Calculated properties

compound  space group  system  method  remark  result  experimental value
paraelectric lithium niobate  R-3c  -  SCAN  -  hole mass (harmonic mean over directions) 1.878 m_e  -
ordered ZrS<sub>1.25</sub>Se<sub>0.75</sub>  -  free-standing 2D crystal  PBEsol  -  hole mass (harmonic mean over directions) 0.206 m_e  -
ordered Ga<sub>0.5</sub>Al<sub>0.5</sub>Sb  P2/m  -  PBEsol  -  shear modulus (Hill average) 26.25 GPa; Young's modulus (Hill average) 66.97 GPa; Poisson's ratio (Hill average) 0.276; Vickers hardness (empirical estimate) 3.964 GPa; longitudinal speed of sound in a polycrystal 4.201 km/s; transverse speed of sound in a polycrystal 2.338 km/s  Ga0.5Al0.5Sb (alloy, F-43m): Knoop hardness = 335 kgf/mm² (polycrystal)
MnFeRh<sub>2</sub>  P4/mmm  -  r²SCAN  -  calculated band gap 0.0 eV  -
Nb2F  Fmmm  -  PBE  -  density of states within about 0.2 eV of the Fermi level 0.566 states/eV per atom; mean Fermi velocity 5.237 10⁵ m/s  -
TiMoN<sub>2</sub>  P-6m2  -1% (10-10) biaxial strain  PET-OMat-S (machine-learned potential)  -  energy relative to the unstrained cell 4.026 meV/atom; mean in-plane stress, positive in tension -6.711 GPa  -
LiCaCu4  Cmmm  -  PBEsol  doubtful: it includes the strain energy of another functional's geometry  formation energy -0.1 eV per atom  -
hexagonal-diamond germanium  P6<sub>3</sub>/mmc  +1% strain applied along the [11-20] axis  PET-MAD-S 1.6 (machine-learned potential)  -  lowest optical phonon at the zone centre (negative if imaginary) 60.11 cm⁻¹  -
ordered Zr<sub>0.75</sub>Hf<sub>0.25</sub>O<sub>2</sub>  P4/mmm  -  PET-OMAD-S+D3(BJ) (machine-learned potential)  -  volume 11 Å³ per atom  -
2H-Si<sub>0.5</sub>Ge<sub>0.5</sub>  -  -  r²SCAN  doubtful: it includes the strain energy of another functional's geometry  formation energy 0.0 eV per atom  -
Cd<sub>2</sub>FeGeO<sub>5</sub>  P4/nmm  -  r²SCAN  -  magnetic moment 0.5 μB per atom  -
Li2TaNbO6  R-3  -1.5% biaxial strain in the (0001) plane  PBE  -  strain normal to the (0001) plane 1.081 %  -
ZnNi<sub>2</sub>O<sub>4</sub>  Fd-3m  biaxially strained by +3.6% in the (111) plane, cell otherwise fixed  PBE  -  magnetic moment 0.3 μB per atom  -
TiSnS<sub>2</sub>Se<sub>2</sub>  -  free-standing 2D crystal, in the HfSnS<sub>2</sub>Se<sub>2</sub> lattice  PBEsol  -  density of states within about 0.2 eV of the Fermi level 0.287 states/eV per atom  -
SrSnSe<sub>3</sub>  P6<sub>3</sub>/mmc  in the SrSnS<sub>3</sub> lattice  HSE03  -  calculated band gap 0.0 eV  -
B2 TiCu  Pm-3m  -  r²SCAN  -  density of states within about 0.2 eV of the Fermi level 0.552 states/eV per atom; mean Fermi velocity 3.982 10⁵ m/s; spin polarisation near the Fermi level -11.45 %; largest spin moment on one atom 0.666 μB  -
Ti3SnO8  C2/m  -  LDA  -  lattice constant a 9.187 Å; lattice constant b 5.981 Å; lattice constant c 4.616 Å; density 5.111 g/cm³; mean distance to the nearest neighbour 1.944 Å; β of the conventional cell 90.03 °  -
CdZnSSe  P3m1  +2% biaxial strain in the (0001) plane  Stillinger-Weber (force field)  -  energy relative to the unstrained cell 8.068 meV/atom; mean in-plane stress, positive in tension 2.709 GPa  -
nickel (Ni)  P6<sub>3</sub>/mmc  spin-paired calculation  optB86b-vdW  -  calculated band gap 0.0 eV  Ni (Fm-3m): band gap = 0 eV (a metal, no gap)
MoPtSe<sub>4</sub>  P-6m2  -  rVV10  -  formation energy -0.2 eV per atom  -
Li<sub>3</sub>Cl<sub>2</sub>F  I4/mmm  -  PBEsol  -  formation energy -2.2 eV per atom  -
wurtzite boron antimonide  -  -  PBEsol  doubtful  static dielectric constant 12  -
TiTa<sub>3</sub>Nb<sub>2</sub>C<sub>3</sub>  Cm  +2% (001) biaxial strain  PBEsol  -  density of states within about 0.2 eV of the Fermi level 0.468 states/eV per atom; energy relative to the unstrained cell 14.49 meV/atom; mean in-plane stress, positive in tension 8.336 GPa  -
TiVO<sub>4</sub>  I-4m2  -  SevenNet-0 (machine-learned potential)  -  lowest optical phonon at the zone centre (negative if imaginary) -73.22 cm⁻¹  -